Computed values

Q: What does hybrid DFT (HSE06) give for Ba3InSb3 [Cmce]?
A: The calculated least direct gap is 0.70 eV, the calculated band gap with spin-orbit coupling is 0.51 eV and the calculated least direct gap with spin-orbit coupling is 0.51 eV.

Q: What does r2SCAN+rVV10 give for Cs3Re2NCl10 [I4/mmm]?
A: The calculated least direct gap is 1.26 eV and the calculated band gap with spin-orbit coupling is 1.04 eV.

Q: What does hybrid DFT (HSE06) give for C15H12S8 [P21/c]?
A: The calculated least direct gap is 2.55 eV and the calculated band gap with spin-orbit coupling is 2.55 eV.

Task: estimate the hybrid DFT (HSE06) result for CuScSe2 [P3m1].
Answer: calculated least direct gap 2.25 eV and calculated band gap with spin-orbit coupling 1.50 eV

Task: estimate the hybrid DFT (HSE06) result for NaCuCl2 [Pnma].
Answer: calculated least direct gap 4.28 eV and calculated band gap with spin-orbit coupling 4.26 eV

Task: estimate the hybrid DFT (HSE06) result for NaYW2O8 [I-4].
Answer: calculated least direct gap 5.47 eV, calculated band gap with spin-orbit coupling 5.38 eV and calculated least direct gap with spin-orbit coupling 5.43 eV

Q: What does hybrid DFT (HSE06) give for Sr4SbAsI2 [P2/m]?
A: The calculated least direct gap is 1.71 eV, the calculated band gap with spin-orbit coupling is 1.61 eV and the calculated least direct gap with spin-orbit coupling is 1.61 eV.

In the lab, Pb2P2S6 (P21/c) shows a band gap of 2.46 eV (monoclinic).
Task: estimate the hybrid DFT (HSE06) result for Pb2P2S6 [P21/c].
Answer: calculated least direct gap 3.16 eV, calculated band gap with spin-orbit coupling 2.66 eV and calculated least direct gap with spin-orbit coupling 2.82 eV